Crystal & Space group & Case & Method & Theoretical smallest valence-to-conduction band gap at the same k-point [eV] & measured \\
\hline
weberite-type La3TaO7 & Cmcm & -3% uniaxial strain along [010] & HSE & 4.988 & unstrained La3TaO7 (orthorhombic weberite, Cmcm): band gap 4.6 eV \\
yttrium indium gallium nitride YIn$_{2}$GaN$_{4}$ & P-42m & - & RS-DDH & 1.981 & - \\
ordered Sr$_{2}$Zn$_{0.5}$Cd$_{0.5}$As$_{2}$ & Cm & - & HSE & 1.278 & - \\
alpha-KrF$_{2}$ & - & P = 2 GPa & HSE06+D3 & 5.431 & - \\
zinc nitride ZnN$_{6}$ & P2$_{1}$/c & +1.5% [010] uniaxial strain, lateral dimensions fixed & DD-r2SCANH & 7.058 & - \\
Zr2PbGeS6Se2 & Cm & - & TASK & 1.240 & - \\
ordered Mg$_{0.8}$Zn$_{0.2}$O & Immm & P = 2 GPa & GGA-PBEsol & 3.587 & - \\
scheelite-type SrMoO$_{4}$ & I4$_{1}$/a & +4.5% equibiaxial strain in (100), other strain components zero & HSE & 5.221 & - \\
SrBeSbH & P3m1 & - & r²SCAN & 2.419 & - \\
CaSiN$_{2}$ & I-42d & - & GGA-PBEsol & 4.162 & CaSiN2 (orthorhombic, Pbca): optical gap 4.16 eV (powder, diffuse reflection spectrum) \\
zirconium tin oxide ZrSnO$_{4}$ & Cmmm & P = 2 GPa & QSGW & 5.239 & - \\
Ge$_{2}$Si & P-3m1 & (0001) plane strained biaxially by +1.5% & HSE & 0.923 & - \\